According to MS-PBEl, the (101) Hf$_4$IrAs surface (space group P4/mcc) (6.3 Å thin film) (remark: doubtful: it includes the strain energy of another functional's geometry) has an E$_{surf}$ of 1.85 J/m^2.
According to rVV10, the (010) anticotunnite Li$_2$S surface (9.4 Å thin film) (remark: doubtful: it includes the strain energy of another functional's geometry) has an E$_{surf}$ of 0.71 J/m^2.
At the BEEF-vdW level, the (110) ZrRuNiIn surface (space group F-43m) (9.0 Å thin film) (remark: doubtful: it includes the strain energy of another functional's geometry) shows an E$_{surf}$ of 1.48 J/m^2.
According to DFT (PBEsol), the (11-20) surface of Sc3HfC2S2 (space group P3m1) (5.1 Å film) has an E$_{surf}$ of 2.19 J/m^2.
At the r2SCAN meta-GGA level, the (0001) CsNa$_2$Bi surface (space group P-3m1) (11.4 Å thin film) shows an E$_{surf}$ of 0.05 J/m^2.
According to N12, the (11-20) surface of MgPbS2 (space group R-3m) (3.9 Å film) (remark: doubtful: it includes the strain energy of another functional's geometry) has an E$_{surf}$ of 0.18 J/m^2.
According to DFT-LDA, the (110) Y$_5$NiAu$_4$ surface (space group P4/mmm) (7.5 Å thin film) (remark: doubtful: it includes the strain energy of another functional's geometry) has an E$_{surf}$ of 1.41 J/m^2.
According to DFT (PBEsol), the (100) surface of Mg4CuZn (space group I422) (6.5 Å film) has an E$_{surf}$ of 1.04 J/m^2.